## LuScTiCo3 in C2/m, no. 12
PBEsol results
density of states within about 0.4 eV of the Fermi energy: 0.692 states/eV per atom
electron spin polarization in an energy window around EF: 7.61 %
largest local magnetic moment (spin contribution): 0.526 Bohr magnetons
mixing energy relative to Sc2TiCo3 and Lu2TiCo3 in the Cmmm structure: 8.527 meV atom⁻¹